First-principles data

With MACE-MPA-0 (machine-learned potential), we obtain for Fe6In2N in Fm-3m a lowest optical phonon at the zone centre (negative if imaginary) of 77.26 cm⁻¹.
Calculations on triclinic Pd2TeSeS2 in P1 (-0.5% (001) biaxial strain) with r²SCAN yield an energy relative to the unstrained cell of 0.478 meV/atom and a mean in-plane stress, positive in tension of -0.698 GPa.